We ran hybrid DFT (HSE06) on CsTeSe3 [P21/c, monoclinic] and found that its calculated least direct gap is 1.62 eV.